DFT results

HSE06 predicts that MgMn2GeO6 (R3) has a calculated band-gap energy of 2.4 eV.

HSE06 gives PtLi7 intermetallic (Fm-3m) (under biaxial strain of +3% in the (001) plane, other dimensions fixed) a calculated band-gap energy of 0.0 eV.